When the orthorhombic MoTi$_{2}$Ge$_{6}$ (001) surface (#21) (6.7 Å slab) is calculated with LDA, the surface energy γ is 1.9 J/m^2.